DFT results

[DFT (PBEsol)] AlB2-type yttrium diboride: stiffness matrix element C13 = 86.44 GPa, stiffness matrix element C33 = 350.8 GPa, stiffness matrix element C44 = 172.2 GPa, ν_VRH = 0.145, longitudinal acoustic velocity (polycrystalline average) = 8.659 km/s, polycrystalline transverse sound velocity = 5.581 km/s
[DFT (PBEsol)] anti-CdCl2-type Cs2O (space group R-3m), at 1.5 GPa: relative change in volume ΔV/V_0 = -12.10 %
[GLLB-SC] magnesium germanium nitride (MgGeN2) (space group R-3m), +3% biaxial strain in the (0001) plane: electron effective mass m* = 0.21 m₀
[optB86b-vdW] 2H-tin disulfide, -1% biaxial strain in the (0001) plane: electron effective mass m* = 0.40 m₀
[DFT-LDA] Al3PAs2 (space group P3m1), +2% biaxial strain in the (10-10) plane, other dimensions held: direction-averaged hole mass m_h (harmonic mean) = 0.252 m₀
[DFT-LDA] KAs4O6I (space group P6/mmm): electron effective mass m* = 0.63 m₀
[DFT (PBEsol)] Ga2AlN3 (space group P3m1) (remark: without LO-TO splitting): maximum zone-center phonon frequency (no LO-TO splitting) = 746 cm⁻¹
[DFT (PBEsol)] Pb3CdTe4 (space group R-3m) (remark: without LO-TO splitting): maximum zone-center phonon frequency (no LO-TO splitting) = 119 cm⁻¹